Computed values

Compound & Space group & Case & Theory & Substitution energy [eV] \\
\hline
D022 Pd$_3$Ta & - & Cd at the Pd position (site 2 of 2), 1 of 27 replaced & DFT (PBEsol) & 1.19 \\
MgPbSSe & P$\bar{6}$m2 & Sb at the S position (next to 6 Mg), 1 of 8 replaced & DFT (PBEsol) & 2.94 \\